Bi4GeTe7 (space group P-3m1) / HSE06+D3 / volume: 31.2 Å³ per atom
BiCaLaO<sub>6</sub>Sr (space group P2<sub>1</sub>, no. 4) / r²SCANh / calculated band gap: 3.92 eV
Ag<sub>3</sub>Cd<sub>2</sub> (space group C2/m, no. 12), spin-orbit: if heavy / phonons alone in r²SCAN, at 300 K / phonon-limited resistivity at 300 K in r2SCAN, with any correction for spin-orbit coupling: 3.81 μΩ cm / mean free path of electrons at 300 K: 25.0 nm
In<sub>2</sub>Pd (space group Fm-3m, no. 225) / DFT (r2SCAN) / bulk modulus: 90 GPa
GeSc<sub>3</sub>Te<sub>2</sub> (space group Fddd, no. 70) / DFT (r2SCAN) / volume: 24.1 Å³ per atom
Th3N4 (space group R-3m) / r²SCAN with independent particles and HSE06's gap, at long wavelengths / long-wave birefringence by independent particles: 0.085 / long-wave refractive index by independent particles: 2.72
N<sub>8</sub>Si<sub>6</sub>Sr (space group Imm2, no. 44) / r²SCAN, harmonic / lowest optical phonon at Γ (negative if imaginary) by r2SCAN: 84 cm⁻¹ / highest phonon at Γ without the LO shift by r2SCAN: 1118 cm⁻¹ / lowest phonon among the waves that double the cell (negative if imaginary) by r2SCAN: 44 cm⁻¹ / most imaginary phonon (negative, or 0 if there is none) by r2SCAN: 0 cm⁻¹ / top of the phonon spectrum by r2SCAN: 1177 cm⁻¹ / mean phonon frequency by r2SCAN: 561 cm⁻¹
high-pressure orthorhombic iron tetraphosphide / hybrid DFT (HSE06) / calculated least direct gap: 2.19 eV [measured: FeP4 (monoclinic, P21/c): band gap 0.32 eV (300 K, thermal gap, twice the resistivity activation energy, resistivity vs temperature)]